Computed values

H interstitial in amorphous In-Al-Zn-O (In:Al:Zn = 3:1:2), model 6 (154 atoms/cell) by HSE06 (relaxed in HSE06) (remark: a learned potential made the glass; not checked against measurements; the RPA puts such levels lower in energy) => transition level below conduction band (+1/-1, between each charge's most stable site, counting only the hydride at -1) -0.81 eV, transition level below conduction band (+1/-1, between each charge's most stable site) -0.45 eV
O_i in a-Ga-Zn-O (Ga:Zn = 1:5), at a site where it rests at charge 0 as a peroxide ion, with O bonded to Ga at 1.93 Å, Zn at 2.03 Å, Zn at 2.18 Å, and O bonded to Zn at 2.07 Å, Ga at 2.25 Å by HSE06 (relaxed in HSE06) (remark: a learned potential made the glass; not checked against measurements, and a related check on crystals missed; one site in one model; includes a lasting rearrangement of the glass) => transition level below conduction band (-1/-2) 1.39 eV, transition level above valence band (-1/-2) 1.15 eV
t-tellurium, W interstitial by DFT-HSE06 (remark: an unsure finite-size correction; a lower state may be missing; spin-orbit coupling matters here, and is left out; less sure for a partly filled d or f shell; this method missed its lab check) => transition level below conduction band (+1/0) 0.25 eV
interstitial H in amorphous In-Sn-Zn oxide (In:Sn:Zn = 4:1:1), mean over sites by HSE06 (relaxed in HSE06) (remark: a learned potential made the glass; not checked against measurements; the RPA puts such levels lower in energy; some of its traps are shallow in r2SCAN, and may ionise in a larger cell) => transition level below conduction band (+1/-1) -1.03 eV, transition level below conduction band (+1/-1, after any downhill hop at each charge) -1.05 eV
interstitial H in amorphous Sn-Zn oxide (Sn:Zn = 1:2), 154-atom sample no. 1 by DD-PBE0 (remark: a learned potential made the glass; not checked against measurements) => transition level below conduction band (+1/-1, between each charge's most stable site, counting only the hydride at -1) -0.42 eV, transition level below conduction band (+1/-1, between each charge's most stable site) -0.08 eV
interstitial O$_2$ molecule in a-InZnO with In:Zn = 2:1, void-adjacent site, where it sits as a triplet O$_2$ molecule at charge 0, O–Zn bond 2.45 Å, O–In bond 2.59 Å by HSE06 (relaxed in HSE06) (remark: a learned potential made the glass; not checked against measurements, and a related check on crystals missed; one site in one model; includes a lasting rearrangement of the glass) => transition level below conduction band (-1/-2) -0.02 eV
H_i in a-In-Hf-O (In:Hf = 5:1), model 5 (155 atoms/cell) by DFT-r2SCAN (remark: a learned potential made the glass; not checked against measurements; the RPA puts such levels lower in energy) => transition level below conduction band (+1/-1, between each charge's most stable site, counting only the hydride at -1) -0.95 eV, transition level below conduction band (+1/-1, between each charge's most stable site) -0.75 eV
oxygen vacancy (V_O) in amorphous indium tin oxide with In:Sn = 5:1, avg. over sites by HISS (remark: a learned potential made the glass; not checked against measurements; some of its traps are shallow in r2SCAN, and may ionise in a larger cell; leaves out sites that trap nothing; at some sites another trap is over 1 eV lower) => transition level below conduction band (+2/0) -0.49 eV, transition level below conduction band (+2/0, after any downhill hop at each charge) -0.73 eV, transition level below conduction band (+2/0, with both charges kept at one site) -0.35 eV
interstitial H in amorphous In-Si-Zn oxide (In:Si:Zn = 3:1:2), 145-atom sample no. 5 by HSE06 (relaxed in HSE06) (remark: a learned potential made the glass; not checked against measurements; the RPA puts such levels lower in energy) => transition level below conduction band (+1/-1, between each charge's most stable site, counting only the hydride at -1) -0.71 eV, transition level below conduction band (+1/-1, between each charge's most stable site) -0.33 eV
O interstitial in amorphous In$_2$O$_3$, site hosting a peroxo group at defect charge 0, one O bound to two In (2.16, 2.22 Å) and the other to three In (2.11, 2.33, 2.53 Å) by HISS (remark: a learned potential made the glass; not checked against measurements, and a related check on crystals missed; a single hole may be bound too weakly; one site in one model) => transition level below conduction band (0/-1) 0.78 eV, transition level below conduction band (-1/-2) 1.45 eV, transition level above valence band (0/-1) 2.15 eV, transition level above valence band (-1/-2) 1.48 eV
CuAu-ordered AlGaAs$_2$ (P$\bar{4}$m2, tetragonal), Zr on the Al site, ordered alloy by DD-RSH-CAM (remark: less sure for a partly filled d or f shell; a charge may not be stable; this method missed its lab check) => transition level below conduction band (0/-1) 0.04 eV
N on O's site in amorphous Ga-Zn oxide (Ga:Zn = 1:2), at an O site originally bonded to Ga at 1.89 Å, Ga at 1.95 Å, Zn at 2.09 Å, Zn at 2.15 Å by DFT-r2SCAN (remark: a learned potential made the glass; not checked against measurements, and a related check on crystals missed; the RPA puts such levels lower in energy; one site in one model; may include the glass's own relaxation) => transition level below conduction band (+1/-1) 0.63 eV